Computed values

We ran PET-MAD-S 1.6 (machine-learned potential) on rock-salt CaTe (Fm-3m) (+2% uniaxial strain along [001]) and found that its lowest zone-centre optic mode frequency (negative when imaginary) is 133.1 cm-1.

When InAl3P2As2 (Pmm2) is calculated with DFT (PBE), the lowest zone-centre optic mode frequency (negative when imaginary) is 61.68 cm-1, the mean clamped-ion dielectric constant is 9.632 and the polarization-averaged long-wavelength refractive index is 3.103.